Within rev-vdW-DF2, Ga4BP4Sb (R3m) (at 3 GPa) is found to have a N(E) within ~0.2 eV of E_F of 0.117 states/eV per atom. antiperovskite Sc3InN (-3% strain applied along the [111] axis) was studied in LDA, where its N(E) within ~0.2 eV of E_F equals 0.431 states/eV per atom, its total energy per atom referenced to zero strain equals 10.84 meV atom⁻¹ and its uniaxial tensile stress (negative in compression) equals -6.916 GPa.